DFT results

crystal, system, functional, remark, areal number density of film Hf to electrode W contacts [per nm²], shortest Hf(film)–W(electrode) distance [Å], average contact length d_avg from hafnium in the film to tungsten in the electrode [Å]
polar Pca2_1 Hf0.5Zr0.5O2(111) slab between the (0001) faces of two ruthenium electrodes shorted together, "6 cation planes thick, ordered alloy, hcp Ru strained to fit the film, abrupt single-domain model, polarization counted from cubic fluorite, with W in place of the metal of the electrode's first plane at its top interface, polarized away from the top interface, at the interface that the polarization points away from", r2SCAN+rVV10, not checked against measurements, 17.7, 3.03, 3.43